DFT results

When the etch step (*O)SiF3 + HCl(g) → *OH + SiClF3(g) (HCl breaking the last Si-O back bond; once the site has reacted with 1 HF) on OH-terminated a-SiO2, 4.1 OH/nm² (at a site where one Si atom starts bonded to F at 1.56, F at 1.57, F at 1.57, O at 1.59 Å, 1.45 nm² cell) is calculated with ωB97M-V//r2SCAN+rVV10 with a CCSD(T) cluster correction (remark: not checked against measurements; one patch of a glass that a learned potential made; one site of one small amorphous model; the surface is metastable, as it has a lower form), the initial-state adsorption energy E_ads (negative values indicate binding) is -0.27 eV, the reaction energy ΔE = E(separated products) − E(separated reactants) is 0.55 eV, the reaction energy before product desorption, relative to the separated reactants is 0.17 eV and the energy change on desorption of the gaseous product is 0.38 eV.

When the reaction H(g) + CH3* → CH2* + H2(g) (abstraction by a radical) at a surface Si atom on otherwise H-covered 4H-SiC(11-20) (a neighbouring C bears H, 1.07 nm² cell) is calculated with ωB97M-V//r2SCAN+rVV10 (remark: not checked against measurements), the binding energy before reaction (negative if bound) is 0.01 eV and the net reaction energy including product desorption, from separated reactants to separated products is -0.10 eV.